First-principles data

Crystal & Case & Functional & Remark & Equilibrium trap charge state with the Fermi level at E$_v$ of In$_{0.5}$Ga$_{0.5}$As [e] & Stable charge state at the CBM of In$_{0.5}$Ga$_{0.5}$As [e] \\
\hline
interstitial O near the interface of Al2O3 on cation-terminated In0.5Ga0.5As(001) & 0.7 Å into the In0.5Ga0.5As from interface 2, the lower cation-terminated (001) face of In0.5Ga0.5As against Al2O3, bonded to 1 As + 1 In at charge +2, bonded to 1 Al + 1 Ga + 1 In at charge -2 & TASK & one site in one model; shallow levels aren't counted; includes a wider rearrangement of the stack; the defect moves or rebonds away from this site; a charge may be bound only by the small cell; its depth differs with its charge & 0.00 & -2 \\